DFT results

Q: What does r2SCAN give for cubic Ni4GeSi7 (P-43m, #215)?
A: The density is 5.25 g/cm³, the energy above competing phases is 37 meV/atom, the cohesive energy is 4.90 eV/atom and the states at Fermi level is 0.29 per eV per atom.

Q: What does r²SCAN+rVV10 give for tetragonal NaLiCa4Sb2O2 (P4/mmm, #123)?
A: The energy of formation is -1.91 eV/atom.

Q: What does r2SCAN give for monoclinic Ba2Mg3F10 (C2/m, #12) (temperature: 300)?
A: The lattice thermal conductivity along c at 300 K by the Boltzmann equation in r2SCAN is 1.44 W/(m K).

Task: estimate the HSEsol result for monoclinic BaYZrN3 (C2/c, #15) (remark: without LO-TO splitting).
Answer: top optical phonon 739 cm-1

Task: estimate the HSE06 result for Al2SnO5 (Cm).
Answer: calculated band gap 4.83 eV

Task: estimate the r2SCAN result for rhombohedral InN(01-12) (R3m, #160).
Answer: surface energy 1.84 J/m2

Task: estimate the r2SCAN result for ZnSi4C3N2 (Cmc21).
Answer: density 3.89 g/cm³, energy above competing phases 65 meV/atom and cohesive energy 5.78 eV/atom

Q: What does r²SCAN+rVV10 give for orthorhombic IrPSe(0 1 0) (Pca21, #29)?
A: The ionization energy is 5.63 eV.